formula & space group & theory & remark & energy of formation [eV/atom] \\
\hline
Au3Ag2Cu2Sn2 & P3m1 & MACE-MPA-0 (machine-learned potential) & - & -0.01 \\
monoclinic Mn$_{6}$Cs$_{2}$O$_{13}$ & #12 & PBE+U & - & -1.75 \\
NbTaCo4 & F-43m & AM05 & doubtful: it includes the strain energy of another functional's geometry & -0.26 \\
orthorhombic ReCd$_{2}$C$_{2}$ & #44 & MACE-MPA-0 (machine-learned potential) & - & 0.92 \\
rhombohedral FeRuBi$_{2}$O$_{6}$ & #146 & PBEsol & not the ground state & -1.11 \\
rhombohedral CuAgLi$_{4}$Sb$_{2}$ & #160 & LDA & doubtful: it includes the strain energy of another functional's geometry & -0.44 \\
PtNiCu2 & R3m & SevenNet-l3i5 (machine-learned potential) & - & 0.03 \\
hexagonal GaRbTe$_{2}$ & #194 & PBE & doubtful: it includes the strain energy of another functional's geometry & -0.46 \\
trigonal NaRbGeF$_{6}$ & #156 & PBE & - & -2.72 \\
trigonal CuInCo & #156 & MACE-MPA-0 (machine-learned potential) & - & 0.41 \\
trigonal TaTiLaO$_{6}$ & #149 & PBE & - & -3.21 \\
Sn2TiBiO6 & Fm-3m & SevenNet-0 (machine-learned potential) & - & -1.49 \\